First-principles data

| Crystal | Space group | System | Method | Remark | Maximum zone-center phonon frequency (no LO-TO splitting) [cm⁻¹] |
|---|---|---|---|---|---|
| HfZrGe2O8 | I-4m2 | +3% biaxial strain in the (100) plane, other dimensions held | DFT (PBEsol) | without LO-TO splitting | 819 |
| tetragonal zinc cyanamide | I-42d | - | hybrid DFT (HSE06) | without LO-TO splitting | 2133 |
| orthorhombic Ta2HfW3 | Cmmm | - | DFT (PBEsol) | without LO-TO splitting | 189 |
| tetragonal LuSc3S4F4 | I4mm | - | DFT (r2SCAN) | without LO-TO splitting | 430 |
| tetragonal MgNiO2 | I4_1/amd | (001) in-plane biaxial strain of +2%, no out-of-plane cell relaxation | DFT (PBEsol) | not the ground state; without LO-TO splitting | 466 |
| CSe | Pnma | at 0.5 GPa | vdW-DF2 | doubtful: the cell may not be fully relaxed; without LO-TO splitting | 992 |
| hexagonal YNiZn4 | P-6m2 | - | DFT (PBEsol) | without LO-TO splitting | 275 |
| rhombohedral Sr2PtSe | R-3m | - | DFT (PBEsol) | without LO-TO splitting | 164 |